Computed values

Within DFT (r2SCAN), ReSi2O6 (P-31m, No. 162) is found to have a bulk modulus B of 296 GPa. Within DFT (r2SCAN), V2Ni2In (P4/mbm, No. 127) is found to have a D_calc of 8.00 g/cm^3, a formation energy with respect to competing phases of 139 meV per atom, an atomisation energy per atom of 4.27 eV atom⁻¹ and a Fermi-level density of states of 0.77 per eV per atom.